crystal & symmetry & system & method & remark & result \\
\hline
amorphous phase of In-Ga-Zn-O with 3:2:1 cation stoichiometry & - & O atom (bonded to 2 In and 2 Ga; 2.74 Å from the defect) at interstitial H (charge +1; as a hydroxyl; nearest metals Ga at 2.4 Å, Ga at 2.6 Å, Ga at 2.6 Å, In at 2.6 Å and In at 2.9 Å) & HSE06 on r2SCAN geometries & such values missed their lab check; a learned potential made the glass & C_Q(¹⁷O) -2.41 MHz \\
reaction Al(hfac)I2* → AlI2* + hfac* on Al/Cu-terminated η2-CuAl(001) (axes b < c < a) & - & hfac: hexafluoroacetylacetonate & r2SCAN+rVV10//rev-vdW-DF2 & this method puts whole depositions too far uphill & ΔE_rxn (species adsorbed separately) 0.36 eV \\
unpassivated, adsorbate-free Si(001) surface, 2×1 & - & reaction Si4H10(g) → Si2H5* + Si2H5* (dissociative adsorption; the two halves go to the two atoms of one dimer) at whichever two nearby dimer atoms give the lowest path (bare Si and bare Si), 2.36 nm² slab cell & HSE06-D3(BJ)//r2SCAN+rVV10 & r2SCAN+rVV10 missed its lab check on barriers & transition-state energy relative to the adsorbed state 0.41 eV; transition-state energy relative to the separated reactants -0.88 eV; ΔE‡_rev 2.37 eV; energetic span δE, max(E_j − E_i) with state j after state i 0.41 eV \\
aqueous cleavage of the Si-N bond of Si(OPO(OH)2)(OH)2-NHSiH3 (a cluster model of nitride in phosphoric acid) by two HF & - & 3 additional explicit water molecules, 1 M preassociated etchant, associative pathway & LC-ωPBE-D3(BJ)/SMD//B3LYP-D4 & this method missed its lab check; ωB97M-V's Si-N barriers are far below those from measured etch rates & largest free energy barrier at 25 °C measured from the reactants or any preceding minimum 36.3 kJ/mol; common logarithm of the transition-state theory (TST) rate per bond per second with 1 molar pre-associated etchant at 25 °C 6.4 \\
anatase TiO2(001) hydroxylated to 4.7 terminal OH groups/nm² & - & C atom (in C4H9O; bonded to O and 3 C) of the adsorbed product of the step OH* + tBuOH → OtBu* + H2O, coverage = 0.78/nm2 & HSE06 ΔSCF on r2SCAN+rVV10 geometries & not checked against measurements; the real surface's full reconstruction is left out; the product may have lower forms & core-level C 1s binding-energy shift (relative to C bonded to O and 3 C in gaseous tBuOH) -0.37 eV \\
α-quartz SiO2(0001) with 9.7 geminal silanols per nm² & - & etch step (*O)2SiCl2 + HCl(g) + H2O(g) → (*O)SiCl3 + *OH + H2O(g) (HCl breaking the Si-O back bond, with H2O as the proton's relay), 1.44 nm² cell & HSE06-D3(BJ)//r2SCAN+rVV10 with a ωB97M-V cluster correction & not checked against measurements & E(separated products) − E(separated reactants) 0.27 eV; reaction energy before product desorption (relative to isolated reactants) 0.06 eV; E_des of the gaseous product 0.21 eV \\
a bilayer of SnSSe (Se-Sn-S from the bottom) on PtSe2 in AbC AbC stacking & - & sites lettered from the bottom, anions in capitals, strained to a common lattice & rev-vdW-DF2 & not checked against measurements & out-of-plane potential difference (top minus bottom, in vacuum) -200.3 mV; interlayer shear phonon frequency with the layers treated as rigid 18.9 cm-1; interlayer breathing mode frequency in the rigid-layer approximation 26.2 cm-1 \\
amorphous InZnO_x (In/Zn = 2/1) & - & O atom (bonded to 4 In and 1 Zn; 2.26 Å from the defect) at an O vacancy (charge +2; the missing O was bonded to 3 In; nearest metals In at 1.9 Å, In at 2.2 Å, In at 2.5 Å, In at 3.0 Å and In at 3.2 Å) & HSE06 on r2SCAN geometries & such values missed their lab check; a learned potential made the glass & C_Q(¹⁷O) 1.84 MHz \\
reaction ScCp3* → Sc(cyclo[CCHCHCHCH])Cp2* + H* on Sc/Si-terminated ScSi(010) (axes c < a < b) & - & - & harmonic transition-state theory on rev-vdW-DF2 & this method missed its lab check on barriers & log10 of the reaction probability per gas-surface collision at 300 °C 0.0 \\
SiC & F-43m, No. 216 & In substituting for Si at the C core of the Lomer edge dislocation, Burgers vector 1/2⟨110⟩, line along ⟨110⟩, glide plane (001), core structure: 5/7 ring, one defect per 12.3 Å of line & r²SCAN & the crystal between the cell's cores is strongly sheared & distance between indium and its closest atom in the bulk, charge -1 2.12 Å; q_Löwdin(In), bulk, defect charge -1 0.66 e \\
the reaction Si2H6* → SiH3SiH2* + H* on Si-terminated tetragonal WSi2(112) precovered with 4.0 N(CH3)2 per nm² & - & 1.24 nm² cell & optB88-vdW//rev-vdW-DF2 & the same calculation in rev-vdW-DF2 missed its lab check on clean surfaces' barriers & activation barrier relative to the adsorbed reactant 0.73 eV; E_a of the reverse step, with the products adsorbed apart as the reference 1.41 eV; apparent activation barrier, referenced to the gas-phase reactant 0.27 eV; transition-state energy relative to that on the clean surface, both referenced to the gas phase 0.35 eV \\
near-interface interstitial H atom in the HfO2-on-GaN(0001) stack & - & 1.2 Å into the GaN from interface 1, the Ga face, (0001), of GaN against HfO2, bonded to 1 N at charge +1, bonded to 1 Ga + 1 Hf at charge -1 & HSE06 & one site in one model; includes a wider rearrangement of the stack; the H stays a proton, with its electrons on the stack's own atoms; its depth differs with its charge; this method missed its lab check & U_eff = E(q+1) + E(q−1) − 2E(q) at q = 0 -1.53 eV \\
clean Cu(110) & - & ordered monolayer of the carboxylic acid C11H5F17O2 (R-COOH → RCOO* + ½ H2, R = 1H,1H,2H,2H-perfluorodecyl), 2.79 molecules per square nanometre, with 1 in the computational cell & BEEF-vdW on rev-vdW-DF2 geometries & not checked against measurements & work function of the unfunctionalized surface 4.66 eV \\
amorphous InZnO_x (In/Zn = 1/1) & - & O atom (bonded to 4 In; 3.27 Å from the defect) at an O vacancy (charge +2; the missing O was bonded to 3 In and 1 Zn; nearest metals In at 2.0 Å, Zn at 2.2 Å, In at 2.4 Å, In at 2.5 Å and In at 3.5 Å) & r²SCAN & such values missed their lab check; a learned potential made the glass & C_Q(¹⁷O) -2.56 MHz; electric-field-gradient (EFG) asymmetry η 0.46 \\
Sb2Te3 & - & primary knock-on antimony atom, tetradymite, CN = 6 (Te), 140-atom cell, T = 0 K, r2SCAN+rVV10 cell parameters, knock-on direction ≈3° off [10-10] and 42° off the line to a bonded neighbour, straight path missing the Te atom 2.4 Å ahead by 2.1 Å, E_PKA = 9.95 eV, single trajectory & RPBE on r2SCAN geometries & not checked against measurements & highest potential energy of any trajectory frame, referenced to the ideal crystal 7.00 eV \\
beta-Ga2O3 & - & Si–Be complex (Si(Ga)–Be(Ga)), charge +1, spin 1/2, on the Ga site with 4 O at a mean 1.84 Å and the Ga site with 4 O at a mean 1.84 Å, about Cs symmetry, nucleus: Ga with 6 O at 1.92 to 2.08 Å, 4.2 Å from the atom with the most spin, mean of 2 alike & PBEsol on HSE06 geometries & the isotropic part lacks core polarization & isotropic hf interaction constant a of ⁶⁹Ga -9.00 MHz; axial hyperfine coupling constant b of ⁶⁹Ga (with A∥ = a + 2b) 0.24 MHz \\